Computed values

Task: estimate the HSE06 ΔSCF on r²SCAN+rVV10 geometries result for a surface Ge atom (bonded to 3 Ge, and to Cl of the adsorbate; 0.7 Å below the adsorbate-free surface's top heavy atom) beside intact adsorbed Si2Cl6 on bare (100)-oriented germanium surface with asymmetric dimers in a primitive (2×2) pattern (coverage 0.78 per nm²) (remark: its lab check passed, but had no case like this; a 3p hole stands in for the 3d one; at best metastable, as a reacted form is lower).
Answer: binding energy E_b of the germanium 3d5/2 level with respect to the vacuum level of the surface without adsorbates (calibrated to one measured line) 34.48 eV and ΔE_B(Ge 3d5/2) relative to the substrate line 0.66 eV